ωB97M(2) with measured sublimation enthalpies and rev-vdW-DF2's formation energy of the solid gives the reaction Ni(EtCp)2(g) + 2 SiH3N(CH3)2(g) → NiSi2(s) + 2 cyclo[C(CHCH3)CHCHCHCH](g) + 2/7 cyclo[C(CCH2)CHCHCHCH](g) + 2 HCN(g) + 57/7 H2(g) (remark: the same calculation in ωB97M-V missed its lab check) a ΔHr at 298 K of 6.12 eV.